Calculated properties

Q: What does PET-OMAD-S (machine-learned potential) give for lanthanum aluminum germanide (LaAlGe) in I41md, No. 109 (+1.2% biaxial strain in the (001) plane)?
A: The strain energy is 2.391 meV/atom and the avg. in-plane stress (+ = tension) is 1.339 GPa.

Task: estimate the PET-OMAD-S+D3(BJ) (machine-learned potential) result for beta-cristobalite SiO2 in I-42d (-1% biaxial strain in the (001) plane).
Answer: strain energy 0.343 meV/atom and avg. in-plane stress (+ = tension) -0.390 GPa

Task: estimate the PET-MAD-S 1.6 (machine-learned potential) result for rhodium(IV) oxide (RhO2) in P42/mnm, No. 136 (-4.5% biaxial strain in the (110) plane, other dimensions held).
Answer: strain energy 100.6 meV/atom and avg. in-plane stress (+ = tension) -39.23 GPa

Q: What does non-SCC DFTB (tight binding) give for c-boron nitride (-2% uniaxial strain along [110])?
A: The strain energy is 5.613 meV/atom and the uniaxial stress (tension positive) is -14.62 GPa.

Task: estimate the PET-MAD-S 1.6 (machine-learned potential) result for rocksalt lithium chloride in Fm-3m, No. 225 (-1.5% biaxial strain in the (110) plane).
Answer: strain energy 1.808 meV/atom and avg. in-plane stress (+ = tension) -1.175 GPa

Task: estimate the PET-OMAD-S (machine-learned potential) result for cubic Laves phase HfW2 (+0.5% uniaxial strain along [111]).
Answer: strain energy 0.326 meV/atom and uniaxial stress (tension positive) 1.170 GPa

Q: What does PET-OMAD-S (machine-learned potential) give for ScInN2 in P-4m2 (-1% biaxial strain in the (001) plane)?
A: The strain energy is 1.332 meV/atom and the avg. in-plane stress (+ = tension) is -1.454 GPa.

Task: estimate the GGA-PBE result for zinc-blende InP in F-43m (-1.5% biaxial strain in the (111) plane).
Answer: strain energy 5.511 meV/atom and avg. in-plane stress (+ = tension) -2.068 GPa

Task: estimate the PBEsol+D3 result for lithium calcium germanate (Li2CaGeO4) in I-42m, No. 121 (+1.5% biaxial strain in the (001) plane).
Answer: strain energy 2.677 meV/atom and avg. in-plane stress (+ = tension) 2.650 GPa

Q: What does GGA-PBEsol give for Cu in Fm-3m (-2.25% biaxial strain in the (001) plane, other dimensions held) (remark: doubtful)?
A: The strain energy is 13.86 meV/atom.

Q: What does GFN1-xTB (tight binding) give for aluminium arsenide (AlAs) (-3% uniaxial strain along [111])?
A: The strain energy is 5.893 meV/atom and the uniaxial stress (tension positive) is -2.838 GPa.

Task: estimate the rigid-ion Morse (force field) result for ordered Mg0.75Zn0.25O in P4/mmm, No. 123 (-2.4% biaxial strain in the (001) plane).
Answer: strain energy 12.45 meV/atom and avg. in-plane stress (+ = tension) -9.415 GPa

Task: estimate the r²SCAN result for Cu2O in Pn-3m (+1.5% uniaxial strain along [001], other dimensions held).
Answer: strain energy 1.118 meV/atom and uniaxial stress (tension positive) 2.012 GPa

Task: estimate the GGA-PBEsol result for α-elemental gallium (+1% uniaxial strain along [100], other dimensions held) (remark: doubtful: the k-mesh, or the interpolation on it, may be too coarse).
Answer: strain energy 0.382 meV/atom and uniaxial stress (tension positive) 0.797 GPa

Q: What does r²SCAN give for ordered Sn0.25Si0.75 in P-4m2, No. 115 (-0.8% uniaxial strain along [100])?
A: The strain energy is 0.634 meV/atom and the uniaxial stress (tension positive) is -1.106 GPa.

Task: estimate the GGA-PBEsol result for gamma-magnesium orthogermanate (+2.25% biaxial strain in the (001) plane, other dimensions held).
Answer: strain energy 11.12 meV/atom and avg. in-plane stress (+ = tension) 7.903 GPa